crystal; symmetry; case; functional; result
ZrAgIn; P63/mmc; -; rev-vdW-DF2; DOS within ~0.2 eV of E_F 0.779 states/eV per atom
WGe2; I4/mmm; +1.5% strain along [100], no Poisson relaxation; r²SCAN+SOC; "DOS within ~0.2 eV of E_F 0.214 states/eV per atom; mean Fermi velocity ⟨v_F⟩ 4.401 10⁵ m/s; strain-induced change in total energy 3.531 meV atom⁻¹; σ_uniaxial (tensile > 0) 4.973 GPa"
CaLa2AuAl3Ge2; Amm2; -; r²SCAN+SOC; DOS within ~0.2 eV of E_F 0.420 states/eV per atom
RhZn2In; I-4m2; -; HISS; "DOS within ~0.2 eV of E_F 0.219 states/eV per atom; mean Fermi velocity ⟨v_F⟩ 9.368 10⁵ m/s"
Pt3Au; Cmmm; -; TM; DOS within ~0.2 eV of E_F 1.180 states/eV per atom
LuSi; Cmcm; on the lattice of ScSi; HSE06; "DOS within ~0.2 eV of E_F 0.338 states/eV per atom; mean Fermi velocity ⟨v_F⟩ 6.431 10⁵ m/s"
NiAs-type SnCu; -; +4.5% [0001]/[11-20] shear strain; optB88-vdW; "DOS within ~0.2 eV of E_F 0.362 states/eV per atom; mean Fermi velocity ⟨v_F⟩ 11.21 10⁵ m/s; strain-induced change in total energy 4.059 meV atom⁻¹; τ_shear 1.577 GPa"
IrGe; P6_3/mmc; -; LAK; "DOS within ~0.2 eV of E_F 0.346 states/eV per atom; mean Fermi velocity ⟨v_F⟩ 8.743 10⁵ m/s"
VFeSb; P63/mmc; -1.5% uniaxial strain along [1-100]; PBEsol; "DOS within ~0.2 eV of E_F 1.386 states/eV per atom; strain-induced change in total energy 1.737 meV atom⁻¹; σ_uniaxial (tensile > 0) -2.570 GPa"
ZrVB4; P6/mmm; -; r²SCAN+SOC; DOS within ~0.2 eV of E_F 0.304 states/eV per atom
Hf4AlSnC2; P-6m2; -; r²SCAN+SOC; DOS within ~0.2 eV of E_F 0.294 states/eV per atom
Ti6O; P-31m; +3.6% strain along [0001], no Poisson relaxation; PBEsol; "DOS within ~0.2 eV of E_F 0.835 states/eV per atom; strain-induced change in total energy 15.79 meV atom⁻¹; σ_uniaxial (tensile > 0) 8.982 GPa"